Simulation summary

Q: What does r²SCAN give for Zr5Se4 (I4/m)?
A: The calculated electronic band gap is 0.00 eV.

Q: What does HSE give for Hf3Co2Si3 (Cmcm)?
A: The calculated electronic band gap is 0.00 eV.

Q: What does HSE give for Au (Im-3m)?
A: The calculated electronic band gap is 0.00 eV.
Experimentally, Au (phase not stated) has a band gap of 0 eV (a metal, no gap).

Task: estimate the M06-2X result for Se8Te3O (C2).
Answer: calculated electronic band gap 3.32 eV